Compound	Case	Method	Remark	ΔEv relative to wurtzite (anion alignment) [eV]	Conduction-band offset relative to the wurtzite phase, aligned at the anions [eV]
zinc blende Al0.75Sc0.25N doped with 8.33% Y on the cation sites	zero stress, one Al32Sc12Y4N48 special quasirandom structure (SQS)	HSE06 on r²SCAN+rVV10 geometries	not checked against measurements	-0.07	-0.75
yttrium-doped GaN, rocksalt phase, doping level 4.17% of cation sites	zero stress, one Ga46Y2N48 special quasirandom structure (SQS)	HSE06 on r²SCAN+rVV10 geometries	not checked against measurements	0.27	-1.21
gadolinium-doped Al0.67Sc0.33N, rocksalt phase, doping level 12.5% of cation sites	zero stress, one Al26Sc16Gd6N48 special quasirandom structure (SQS)	HSE06 on r²SCAN+rVV10 geometries	not checked against measurements; 4f levels left out	1.04	-1.15
nonpolar layered hexagonal AlN in which the layers are held flat and indium substitutes for 8.33% of all cations while occupying only alternate basal layers	fully relaxed Al44In4N48 supercell	HSE06 on r²SCAN+rVV10 geometries	not checked against measurements	1.03	0.34
zinc blende Al0.67Sc0.33N doped with 16.7% La on the cation sites	zero stress, one Al24Sc16La8N48 special quasirandom structure (SQS)	HSE06 on r²SCAN+rVV10 geometries	not checked against measurements	-0.08	-0.05
zinc blende GaN doped with 25% In on the cation sites	zero stress, one Ga36In12N48 special quasirandom structure (SQS)	HSE06 on r²SCAN+rVV10 geometries	not checked against measurements	0.01	-0.18
GaN:Sc (37.5 cat%), layered hexagonal structure with the layers fixed flat	zero stress, one Ga30Sc18N48 special quasirandom structure (SQS)	HSE06 on r²SCAN+rVV10 geometries	not checked against measurements	0.91	-0.03
Mg/Nb co-doped rocksalt GaN with 8.33% Mg and 4.17% Nb on the cation sites	zero stress, one Ga42Mg4Nb2N48 special quasirandom structure (SQS)	HSE06 on r²SCAN+rVV10 geometries	not checked against measurements	0.11	-0.66